formula; symmetry; case; method; result
copper indium phosphide (Cu₄InP₁₀); R3m; -; DFT (r2SCAN); total magnetic moment per atom 0.00 Bohr magnetons per atom
erbium copper germanide (ErCuGe); P6₃mc; (112̄4) surface plane; DFT (r2SCAN); surface energy γ 1.49 J/m2
lanthanum tin telluride (La₂SnTe); C2/c; -; r²SCAN+rVV10; "G 29 GPa; Young's modulus E 73 GPa"
Mo2O5; P4/n; -; r²SCAN+U; "D_calc 4.72 g/cm^3; formation energy with respect to competing phases 124 meV atom⁻¹"
SrSn3Se4; R-3m; carriers: holes; HSE06 with spin-orbit coupling where it matters, averaged at 300 K, over all directions; HSE06 mean hole effective mass mh* 0.17 m0
MgWB; Cmcm; -; DFT (r2SCAN); total magnetic moment per atom 0.00 Bohr magnetons per atom
AgMgVO4; Pnma; -; DFT (r2SCAN); total magnetic moment per atom 0.00 Bohr magnetons per atom
Y₂CoSn₆ intermetallic; Cmmm; (010) surface plane; DFT (r2SCAN); r2SCAN molecular adsorption energy of H₂ -0.19 eV